Simulation summary

| formula | symmetry | system | functional | remark | result |
|---|---|---|---|---|---|
| gas-phase dissociative electron attachment e⁻ + Zr(NCO)(OMe)3 → Zr(OMe)3 + NCO⁻ | - | - | PBE0-D3(BJ)//ωB97X-D3(BJ) | not checked against measurements | thermochemical threshold Eth(0 K) 1.77 eV |
| the reaction Si(CH3)2(CHCH2)* → Si(CH3)2* + CH2CH* on Al-terminated θ-CuAl2(001) | - | - | RPBE//rev-vdW-DF2 | - | activation barrier relative to the adsorbed reactant 0.82 eV |
| ML SnSe2 atop polar ML CuInP2Se6 | - | √3×√3 on 1×1 cells, rotated by 30°, the polar layer strained to fit, the polar layer's dipole away from SnSe2, which lies on its side without the Cu | HSE06-D3(BJ) on r2SCAN+rVV10 geometries | not checked against measurements | V(top vacuum) − V(bottom vacuum) -0.423 V |
| zb-Al0.67Sc0.33N:Y with Y on 4.17% of cation sites | - | stress-free, one quasi-random Al30Sc16Y2N48 cell | LDA | not checked against measurements | total energy relative to the wurtzite structure 124.3 meV per formula unit |
| amorphous Ga-Zn oxide (Ga:Zn = 1:2) | - | O atom (bonded to 4 Zn; 3.27 Å from the defect) at interstitial H (charge +1; as a hydroxyl; nearest metals Zn at 2.5 Å, Zn at 2.5 Å, Zn at 2.7 Å, Zn at 2.9 Å and Zn at 3.2 Å) | HSE06 on r2SCAN geometries | such values missed their lab check; a learned potential made the glass; includes a lasting rearrangement of the glass | ¹⁷O quadrupole coupling constant (C_Q) 1.77 MHz |
| amorphous Ga-Zn oxide (Ga:Zn = 1:5) | - | Zn atom (bonded to 4 O; 3.73 Å from the defect) at an O vacancy (charge 0; the missing O was bonded to 4 Zn; nearest metals Zn at 1.5 Å, Zn at 1.6 Å, Zn at 2.3 Å, Zn at 2.4 Å and Zn at 3.6 Å) | HSE06 on r2SCAN geometries | such values missed their lab check; a learned potential made the glass | C_Q(⁶⁷Zn) 16.7 MHz |
| isolated neutral K–Lu atom pair | - | lowest electronic state found, classical scattering by the repulsive part of the potential, by centre-of-mass energy | scalar-relativistic Hartree-Fock | not checked against measurements | σMT(E = 100 eV) 4.54 Å²; σMT(E = 300 eV) 2.65 Å²; σMT(E = 1000 eV) 1.39 Å²; σMT(E = 3000 eV) 0.723 Å² |
| WO2 adsorbed on Si-terminated t-WSi2(112) | - | - | optB88-vdW//rev-vdW-DF2 | the same calculation in rev-vdW-DF2 missed its lab check on binding energies; the surface itself rearranges | adsorption Gibbs free energy ΔG_ads(T, p) at T = 200 °C and p = 10 Pa, harmonic approximation -4.38 eV; adsorption Gibbs free energy ΔG_ads(T, p) at T = 300 °C and p = 10 Pa, harmonic approximation -4.09 eV; adsorption Gibbs free energy ΔG_ads(T, p) at T = 400 °C and p = 10 Pa, harmonic approximation -3.81 eV |
| aqueous conversion of [In(C3H3O4)(H2O)5]²⁺ (octahedral, singlet, ligand bound by 1 carboxyl O, protonated at carboxyl O) to [In(C3H3O4)(H2O)6]²⁺ (capped trigonal prismatic, singlet, ligand bound by 1 carboxyl O, protonated at carboxyl O) | - | balanced by liquid water; ligand, in any protonation state: malonate | ωB97M-V/SMD//B3LYP-D4 with 12 explicit outer waters and a learned potential's vibrations | not checked against measurements; unsure by about 10 kJ/mol | standard-state Gibbs free energy change (25 °C) 29.0 kJ/mol |
| wurtzite GaN alloyed with Sc at 8.33% of the cation sites | - | stress-free, one quasi-random Ga44Sc4N48 cell | r2SCAN+rVV10 | - | lattice parameter a 3.205 Å; lattice parameter c 5.188 Å |
| clean (100) surface of copper | - | reaction H2 → H* + H*, 1.01 nm² cell | r2SCAN+rVV10 | this method missed its lab check on barriers | activation barrier from the adsorbed state 0.32 eV; TS energy relative to separated reactants 0.23 eV |
| 1.5 HCl/nm² adsorbed on hydroxylated monoclinic ZrO2(-111) with an initial bridging-OH coverage of 4.5 nm⁻² | - | reaction HCl(g) → HCl(surface, split or whole), 1.33 nm² cell | RPBE//r2SCAN+rVV10 | not checked against measurements; a rebuilt layer, which a real surface needn't reach | mean reaction energy between zero coverage and this coverage -1.20 eV; coverage-averaged reaction energy, 0.8 nm⁻² → this coverage -1.18 eV |
| (benzene)(1,3-cyclohexadiene)ruthenium adsorbed on hydroxylated monoclinic HfO2(-111), with 2.3 terminal OH and 2.3 bridging OH per nm² | - | coverage 0.76 per nm², intact | r2SCAN+rVV10 | - | energy cost of deforming the surface to its adsorbed geometry 0.09 eV; E_def(adsorbate) 0.05 eV; interaction energy of adsorbate and substrate frozen in their adsorbed geometries -1.08 eV; nonlocal dispersion component of E_ads -0.60 eV |
| amorphous InGaZnO4 cooled from the melt at 270 K/ps | - | In atom (with a share of the trapped electrons; neighbours O at 2.14, 2.24, 2.25 and 2.48 Å; nearest metal In at 2.86 Å; 1.78 Å from the defect) at an O vacancy holding one H (charge -1; as H on metal; the missing O was bonded to 2 In and 1 Ga; nearest metals In at 1.8 Å, Ga at 2.1 Å, In at 2.4 Å, In at 3.5 Å and Ga at 3.5 Å) | LAK on r2SCAN geometries | such values missed their lab check, which had only other elements; a learned potential made the glass; it may ionize in a larger cell; metals trap two of the electrons, and in HSE06 such forms are almost never as stable as charge +1 | ¹¹⁵In quadrupolar coupling constant C_Q 302 MHz; electric-field-gradient (EFG) asymmetry η 0.81 |
| low quartz (SiO2) | - | iridium at an interstitial site (Ir_i), charge -1 | r²SCAN | such values missed their lab check | ΔEB(O 1s) w.r.t. perfect bulk (initial-state approx., 1 atom, 2.0 Å from defect center) -1.23 eV; ΔEB(O 1s) w.r.t. perfect bulk (initial-state approx., 1 atom, 2.1 Å from defect center) 0.75 eV; ΔEB(O 1s) w.r.t. perfect bulk (initial-state approx., 1 atom, 2.9 Å from defect center) -0.40 eV; ΔEB(O 1s) w.r.t. perfect bulk (initial-state approx., 1 atom, 3.0 Å from defect center) -1.54 eV; initial-state O 1s ΔBE referenced to the defect-free host (1 atom, distance to defect center 3.1 Å, algebraic minimum over 2 nonequivalent sites at that distance) -1.62 eV; initial-state ΔEB(O 1s) w.r.t. perfect crystal (one atom at r = 3.1 Å from defect center, higher-valued of 2 site types at this r) -0.57 eV |
| isolated neutral V–Co atom pair | - | lowest electronic state found, classical scattering by the repulsive part of the potential, by centre-of-mass energy | scalar-relativistic MP2 | not checked against measurements; less sure, as one determinant describes the pair poorly; far from CCSD(T), as second order isn't enough | σMT(E = 100 eV) 2.83 Å²; σMT(E = 300 eV) 1.81 Å²; σMT(E = 1000 eV) 1.00 Å²; σMT(E = 3000 eV) 0.521 Å² |
| electron-impact cracking of AsHF2 gas to AsF2⁺ + H + 2e⁻ | - | - | r2SCAN-D4//ωB97X-D3(BJ) | not checked against measurements | thermochemical threshold Eth(0 K) 11.92 eV |
| α-MoSi2 | I4/mmm | averaged over orientations, single crystal with fully diffuse surfaces | PBEsol + a Boltzmann size-effect model | not checked against measurements; its bulk resistivity comes from a calculation that missed its lab check | thin-film resistivity at 295 K and 5 nm thickness 64.2 μΩ cm; thin-film resistivity at 295 K and 10 nm thickness 41.7 μΩ cm; thin-film resistivity at 295 K and 20 nm thickness 29.1 μΩ cm; thin-film resistivity at 295 K and 50 nm thickness 20.9 μΩ cm |
| hydroxylated α-Al2O3(0001) (15.3 nm⁻² bridging OH) with 0.7 nm⁻² of the OH exchanged for Cl | - | reaction OH(surface) + HCl(g) → Cl(surface) + H2O(g), 1.37 nm² cell | RPA@PBEsol//r2SCAN+rVV10 | not checked against measurements | mean reaction energy between zero coverage and this coverage 0.40 eV |
| cristobalite-like GeSe2 | I-42d | antimony incorporated on the germanium sublattice (SbGe) | DD-RSH-CAM | - | nearest-neighbour distance dNN of Sb (neighbour: Se), charge +1 2.49 Å; displacement of Sb from the lattice site in charge state +1 0.01 Å; nearest-neighbour distance dNN of Sb (neighbour: Se), charge 0 2.56 Å; displacement of Sb from the lattice site in charge state 0 0.33 Å; nearest-neighbour distance dNN of Sb (neighbour: Se), charge -1 2.62 Å; displacement of Sb from the lattice site in charge state -1 0.60 Å |
| the gas-phase dissociative ionization e⁻ + Mo(SiH3)F5 → MoF5⁺ + SiH3 + 2 e⁻ | - | - | ωB97M-V//ωB97X-D3(BJ) | not checked against measurements | thermochemical threshold Eth(0 K) 11.20 eV |
| free-standing wurtzite (P6_3mc) AlN(11-20) slab with 10 cation layers | - | with 1 HCl taken up on each face per 27 Å² cell | LDA on r2SCAN+rVV10 geometries | not checked against measurements | surface energy γ (mean of both faces, relative to the crystal and free HCl at 0 K) 0.79 J m⁻²; excess energy over bulk wurtzite (space group P63mc) and isolated HCl at 0 K 131.3 meV per cation; E_ads per HCl on the clean slab (negative if exothermic) -2.987 eV |
| amorphous In-Zn-O with In:Zn = 1:1 | - | O atom (bonded to 1 In and 2 Zn; 3.40 Å from the defect) at an O vacancy holding one H (charge +1; as H on metal; the missing O was bonded to 3 In and 1 Zn; nearest metals In at 2.0 Å, In at 2.3 Å, In at 2.5 Å, Zn at 2.6 Å and Zn at 2.6 Å) | r²SCAN | not checked against measurements; a learned potential made the glass; without the cell's charged background, about 0.2 eV higher per unit of positive charge; with the core hole its sign may differ | O 1s XPS binding energy shift (initial-state approximation) referenced to the mean of all O sites in the defect-free film -0.39 eV; initial-state contribution to the O 1s binding energy shift, referenced to the same atom with no defect present -0.03 eV |
| an isolated pair of neutral Hf and Pt atoms | - | lowest electronic state found, head-on collision, by centre-of-mass energy | scalar-relativistic CCSD(T) | not checked against measurements | distance of closest approach at 300 eV 0.988 Å |
| D022 Al3Nb | I4/mmm | r2SCAN structure | HSE06 | - | ρλ along the a axis at constant λ 96.8 ×10⁻¹⁶ Ω m²; product of bulk resistivity and electron mean free path for current along c, with constant mean free path 92.1 ×10⁻¹⁶ Ω m²; ρλ product (constant mean free path, from the direction-averaged conductivity) 95.2 ×10⁻¹⁶ Ω m² |
| gas-phase reaction CHCl3 → CHCl2 + Cl | - | - | a collision-limit estimate on CCSD(T)//PBE0-D3(BJ) | not checked against measurements | upper bound on log10(k∞/s⁻¹) at 200 °C -16.1; upper bound on log10(k∞/s⁻¹) at 300 °C -10.3; upper bound on log10(k∞/s⁻¹) at 400 °C -6.2 |
| amorphous multicomponent oxide with In, Ga and Zn cations in a mole ratio of 2:1:2 | - | Zn atom (bonded to 4 O and 1 H; to 4 O without the defect; 1.74 Å from the defect) at interstitial H (charge -1; as H on metal; nearest metals Zn at 1.7 Å, Zn at 1.7 Å, In at 2.7 Å, In at 3.2 Å and Zn at 3.4 Å) | r²SCAN | not checked against measurements; a learned potential made the glass; usually not the lowest form at this charge; without the cell's charged background, about 0.2 eV higher per unit of positive charge; with the core hole its sign may differ | Zn 1s XPS binding energy shift (initial-state approximation) referenced to the mean of all Zn sites in the defect-free film -0.31 eV; initial-state contribution to the Zn 1s binding energy shift, referenced to the same atom with no defect present -0.21 eV |
| wet-etch step in which HF(aq) and H3O⁺(aq) together cleave the Si-O bond of Si(OH)3-OB(OH)2 (model cluster for borosilicate glass) | - | 3 further explicit waters, etchant at 1 mol/L, its parts already together, an alternative to the lowest path found, associative path | ωB97M-V/C-PCM//B3LYP-D4 | this method missed its lab check | maximum Gibbs energy rise from the reactants or any minimum to a later transition state at 25 °C 65.3 kJ/mol |
| LiPdIn2 | Fm-3m | - | PBEsol + Boltzmann transport | the same calculation in r2SCAN missed its lab check | λ_mfp at 295 K, from ρλ/ρe-ph 12.3 nm; current-weighted electron MFP at 295 K 13.4 nm |
| SiGe (F-43m) with In on 6.25% of the Si sites (1.5×10²¹ cm⁻³) | - | ordered alloy, periodic array of neutral dopants, at the undoped r2SCAN lattice, no spin-orbit coupling | HSE06 on r2SCAN geometries | this method missed its lab check | hole optical mass from rigid-band filling of the pure host to the same carrier concentration 0.349 m_0; unscreened plasma frequency ħω_p (rigid-band model of the undoped host, same hole density) 2.41 eV |
| wurtzite ZnO alloyed with Be at 33.3% of the cation sites | - | stress-free, one quasi-random Zn32Be16O48 cell, uniform polarization reversal through the layered hexagonal structure | PBEsol | the same calculation in r2SCAN+rVV10 missed its lab check; real films switch at far lower fields | intrinsic coercive field from max. dE/dP along the path, forward switching 27.1 MV/cm; theoretical intrinsic coercivity from the steepest slope of the polarization-reversal path, backward 28.1 MV/cm |
| gas-phase abstraction Rh(Me-amd)(CO)2 + OH → Rh(CH3NC(CH2)NCH3)(CO)2 + H2O | - | Me-amd: N,N'-dimethylacetamidinate | PBE0-D3(BJ)//ωB97X-D3(BJ) | the same calculation in ωB97M-V missed its lab check on activation energies | enthalpy of activation at 298 K (doublet pathway, from separated reactants) -30.9 kJ/mol |